DFT results

DFT-r2SCAN predicts that Zn$_{0.67}$Mg$_{0.33}$O (wurtzite, [V_O] = 6.25% of O sites, uncompensated) (stress-free, Zn$_{32}$Mg$_{16}$O$_{45}$ SQS supercell, one configuration) (remark: the same calculation in r2SCAN+rVV10 missed its lab check) has an optical permittivity perpendicular to c of 3.94 and an optical permittivity along c of 4.05.

ωB97M-V//ωB97X-D3(BJ) predicts that the gas-phase dissociation RhO → Rh + O (remark: not checked against measurements; a ground state's spin is unsure; an atom's spin-orbit lowering may be too small) has a bond dissociation energy at 0 K of 4.05 eV.

PBEsol on r2SCAN geometries predicts that aluminum on the zinc site at the (10$\bar{1}$0) inversion domain boundary (IDB*) in zinc monoxide (space group P6$_3$mc) (charge state +1) (remark: not checked against measurements) has a segregation energy (on the site nearest the fault plane, negative if bound) of 0.033 eV and a segregation energy (on the lowest site near the fault, negative if bound) of -0.109 eV.

optB88-vdW//r2SCAN+rVV10 predicts that the reaction [C4H10O3P]* + Mo(cht)(CO)3 → [C4H10O3P]Mo(cht)(CO)2* + CO (Mo(cht)(CO)3 = tricarbonyl(cycloheptatriene)molybdenum) at a full inhibitor layer of butylphosphonic acid (bound by BuPO3H2 + OH* → PC4H10O3* + H2O; 3.4 per nm²), less one molecule per cell, on a-SiO$_2$ with an OH site density of 4.1 sites/nm² (lateral cell area: 1.45 nm²) (remark: not checked against measurements; one patch of a glass that a learned potential made; the slab has a lower form) has a reaction energy (from the separated reactants to the adsorbed products) of 0.05 eV.

DFT-r2SCAN predicts that the N_O defect in a-In-Ga-Zn-O with a cation ratio of In:Ga:Zn = 1:2:1 (at an O site originally bonded to Ga at 1.84 Å, Zn at 1.88 Å, Ga at 1.88 Å) (remark: a learned potential made the glass; not checked against measurements, and a related check on crystals missed; a single hole may be bound too weakly; one site in one model; may include the glass's own relaxation) has a transition level below conduction band (+1/0) of 0.21 eV, a transition level below conduction band (0/-1) of 0.52 eV, a transition level above valence band (+1/0) of 1.51 eV and a transition level above valence band (0/-1) of 1.20 eV.

DFT-PBEsol gives amorphous Mo$_{50}$Al$_{50}$ (a-Mo$_{50}$Al$_{50}$) (quenched from the melt) (remark: a learned potential made the glass) a shortest distance from Al to the nearest Al of 2.44 Å, a shortest distance from Al to the nearest Mo of 2.45 Å and a shortest distance from Mo to the nearest Mo of 2.37 Å.

DFT-r2SCAN predicts that B at the Mo(110)/Si-terminated 3C-SiC(111) coincidence interface (substitutional solute on the Mo sublattice at 3.6 Å from the interfacial plane, 0.84 nm² per solute, 6:5 supercell matching, rotation 19.5°, in-plane strain in SiC of 2.3% and 0.2%) (remark: not checked against measurements; an idealized interface, with no sites tried inside the SiC) has a segregation energy from an interstitial site in bulk Mo (negative if bound) of -1.44 eV.

ωB97M-V//r2SCAN+rVV10 gives Ru(EtCp)2 adsorbed on hydroxylated α-Al2O3(0001), with 15.3 bridging OH per nm² (adsorbed as the whole molecule, 0.73 per square nanometre) (remark: not checked against measurements) an adsorption energy (negative if bound) of -1.13 eV.